Calculated properties

According to HSE, a (010)-oriented monoclinic AlAs$_{5}$B$_{2}$Ga$_{2}$ surface (Cm, monoclinic) (7.4 Å thick film) has a mean distance to the nearest neighbour of 2.203 Å, a distance between the film's outermost nuclei of 6.684 Å and a shortest distance between two atoms of 2.029 Å.

At the HSE level, monoclinic S$_{5}$Sc$_{6}$Se (C2/m, monoclinic) (remark: doubtful: it includes the strain energy of another functional's geometry) shows an energy of formation of -1.99 eV/atom.

At the r²SCAN+rVV10 level, a (11$\bar{2}$0)-oriented trigonal F$_{6}$InMoZn surface (P312, trigonal) (5.5 Å thick film) shows an electron affinity of 3.18 eV.

At the r²SCAN+D3(BJ) level, a substitutional Sb impurity at the Sn site in inverse perovskite Ca$_{3}$OSn (1 in every 8 substituted) (remark: doubtful) shows a net spin moment of the cell of 0.250 μB and a largest spin moment on one atom of 0.006 μB.

According to r²SCAN, a substitutional P impurity at the N site (next to 6 V) in rhombohedral CN$_{3}$Ti$_{2}$V$_{2}$ (R$\bar{3}$m, rhombohedral) (1 in every 12 substituted) has a density of states within about 0.4 eV of the Fermi level of 0.379 states/eV per atom, a spin polarisation near the Fermi level of 7.40 %, a net spin moment of the cell of 3.18 μB and a largest spin moment on one atom of 1.480 μB.

At the SevenNet-0 (machine-learned potential) level, a substitutional Nb impurity at the Ag site in orthorhombic AgAlO$_{2}$ (1 in every 8 substituted) shows a substitution energy of -0.20 eV.

According to MS1, tetragonal Au$_{4}$Ti (I4/m, tetragonal) (remark: doubtful: the average over energy may be far from the value at the Fermi level itself, and can even change the other way) has a density of states within about 0.4 eV of the Fermi level of 0.645 states/eV per atom.

At the GGA-PBEsol level, a (110)-oriented full-Heusler GeMn$_{2}$Ti surface (4.1 Å thick film) (remark: doubtful) shows a calculated band gap of 0.00 eV.

According to HSE, monoclinic Al$_{2}$CoNb$_{4}$Ru$_{3}$ (C2, monoclinic) (remark: doubtful: the cell and its end members may not have kept one structure) has an energy of mixing from Nb2Co2Al and Nb2Ru2Al in the Immm structure of 2.195 meV/atom.

At the HSE level, Sr2Au2Sb (Immm) shows a density of states within about 0.4 eV of the Fermi level of 0.408 states/eV per atom, a shear modulus (Hill average) of 17.06 GPa, a Young's modulus (Hill average) of 45.87 GPa and a Poisson's ratio (Hill average) of 0.344.

According to r²SCAN, a substitutional Ta impurity at the Ca site (site 2 of 3) in breyite (CaO$_{3}$Si) (P$\bar{1}$, triclinic) (1 in every 6 substituted) (remark: doubtful: two programs disagree under PBEsol) has a largest spin moment on one atom of 1.808 μB.

At the GGA-PBEsol level, a substitutional In impurity at the Al site (site 2 of 3) in monoclinic Al$_{6}$Co$_{2}$Ni$_{3}$Ru (P2/m, monoclinic) (4.17% In doping) shows a density of states within about 0.4 eV of the Fermi level of 0.440 states/eV per atom, a spin polarisation near the Fermi level of 3.62 %, a net spin moment of the cell of 2.41 μB and a largest spin moment on one atom of 0.315 μB.